Simulation summary

Hf1 Ir2 Sc1 (C2/m) | HSE06 | V/N 16.9 A^3/atom